DFT results

a slab model of the monoclinic HfO2 (-101) surface (P21/c, free-standing, 8 cation layers) (with 1 × (3 O replaced by 2 N) on each face per 35 Å² cell) was studied in r2SCAN+rVV10 (remark: not checked against measurements), where its mean bond length of N bound to 4 cations (inside the film) equals 2.15 Å and its mean Bader charge of N bound to 4 cations (inside the film) equals -1.72 e. a free-standing (100) slab of polar orthorhombic (Pca21) ZrO2 with 6 cation layers (polar axis c, with 1 × (3 O replaced by 2 N) on each face per 26 Å² cell) was studied in r2SCAN+rVV10 (remark: not checked against measurements), where its mean bond length of N bound to 4 cations (at the face with the lower vacuum level) equals 2.14 Å, its mean Bader charge of N bound to 4 cations (at the face with the lower vacuum level) equals -1.66 e, its mean bond length of O bound to 2 cations (at the face with the lower vacuum level) equals 2.03 Å, its mean Bader charge of O bound to 2 cations (at the face with the lower vacuum level) equals -1.31 e, its mean bond length of O bound to 4 cations (at the face with the lower vacuum level) equals 2.24 Å and its mean Bader charge of O bound to 4 cations (at the face with the lower vacuum level) equals -1.38 e. Within r2SCAN+rVV10, a (0001)-cut slab of B4 (wurtzite, P63mc) GaN with 5 cationic layers and vacuum on both sides (bare) (remark: not checked against measurements; it may have no barrier to the lower form; only metastable) is found to have a mean bond length of N bound to 4 cations (at the polarization's positive face) of 1.96 Å and a mean Bader charge of N bound to 4 cations (at the polarization's positive face) of -1.59 e. a free-standing (011) slab of polar orthorhombic (Pca21) Hf0.5Zr0.5O2 with 8 cation layers (polar axis c, Hf and Zr in alternate planes, with 1 × (3 O replaced by 2 N) on each face per 37 Å² cell) was studied in r2SCAN+rVV10 (remark: not checked against measurements), where its mean bond length of N bound to 4 cations (inside the film) equals 2.14 Å and its mean Bader charge of N bound to 4 cations (inside the film) equals -1.68 e. Within r2SCAN+rVV10, a freestanding (110)-oriented film of rocksalt AlN (Fm-3m, 16 cation layers thick) (bare) (remark: not checked against measurements) is found to have a mean bond length of N bound to 4 cations (at the surface) of 1.97 Å and a mean Bader charge of N bound to 4 cations (at the surface) of -2.27 e. Within r2SCAN+rVV10, an isolated slab of 6 cation layers cleaved from bulk brookite TiO2 parallel to (001) (indexed on a 9.2 × 5.4 × 5.1 Å cell, with 2 × (O replaced by NH) on each face per 50 Å² cell) (remark: not checked against measurements) is found to have a mean bond length of N bound to 4 cations (at the surface) of 2.02 Å, a mean Bader charge of N bound to 4 cations (at the surface) of -1.45 e, a mean bond length of NH2 bound to 2 cations (at the surface) of 2.10 Å, a mean Bader charge of NH2 bound to 2 cations (at the surface) of -0.52 e, a mean bond length of O bound to 2 cations (at the surface) of 1.84 Å and a mean Bader charge of O bound to 2 cations (at the surface) of -1.10 e.